Calculated properties

DFT-LDA predicts that Ni2InAs [Pmn21] has a density of 8.912 g/cc, a mean distance to the closest neighbouring atom of 2.385 Å, a unit cell dimension a of 3.344 Å, a lattice constant b of 5.945 Å, a unit-cell parameter c of 5.757 Å and a mean bond length between the Ni site and its 9 nearest neighbours of 2.548 Å.

RPBE gives W$_3$Ta [P2/m] (remark: doubtful: it includes the strain energy of another functional's geometry) a formation energy from the elements of -0.07 eV atom⁻¹.

DFT (r2SCAN) gives SiC [P6$_3$/mmc] (remark: doubtful: it includes the strain energy of another functional's geometry) an E − E(P63mc) of 888.9 meV per atom.

MACE-MPA-0 (machine-learned potential) predicts that Ag$_8$S [Immm] (started as Imm2) has an atomic volume of 20.1 Å³ per atom.

DFT (PBEsol) predicts that a freestanding sheet of CaCl$_2$ (+3% uniaxial strain in its plane, at right angles to a shortest lattice vector) has a mean distance to the closest neighbouring atom of 2.726 Å, a distance between the outermost atomic planes of 2.732 Å, a shortest center-to-vertex distance in the Cl coordination polyhedron of 2.726 Å, a longest Cl–neighbour distance in the first coordination sphere of 2.757 Å and a transverse in-plane strain ε$_{trans}$ of -0.582 %.

DFT (PBE) predicts that HfZrN$_2$ [P4/nmm] (-2% biaxial strain in the (001) plane) has an electronic density of states near the Fermi level (within about 0.2 eV) of 0.304 states/eV per atom and a direction-averaged in-plane stress σ$_{ip}$ (positive for tension) of -14.27 GPa.

DFT (PBE) gives In$_2$NP [P3m1] an arithmetic mean of the Voigt and Reuss shear moduli of 31.48 GPa, a Hill-averaged Young's modulus of 83.05 GPa, an elastic modulus C$_{11}$ of 115.5 GPa, an elastic modulus C$_{12}$ of 56.75 GPa, an elastic modulus C$_{13}$ of 47.94 GPa and an elastic modulus C$_{33}$ of 154.8 GPa.

HSE06@PBE gives BeCd4Zn3S8 [Pm] a calculated minimum direct band gap of 2.742 eV.